First-principles data

Ir3 Si5 Y2 [C2/c] by optPBE-vdW => electronic DOS in a window of about ±0.4 eV centered on the Fermi energy 0.366 states/eV per atom
Co1 Ni1 P4 W2 [P3̄m1], neutral missing Ni atom, 32 atoms per supercell by HISS => electronic DOS in a window of about ±0.4 eV centered on the Fermi energy 0.220 states/eV per atom
Al3 Co1 Ni3 Pt1 [Pm] by HSE06 => electronic DOS in a window of about ±0.4 eV centered on the Fermi energy 0.354 states/eV per atom
Pt2 Sc1 Si2 [P4/nmm], Zr atom occupying a Sc lattice site, 1/8 substitution by HSE06 => electronic DOS in a window of about ±0.4 eV centered on the Fermi energy 0.342 states/eV per atom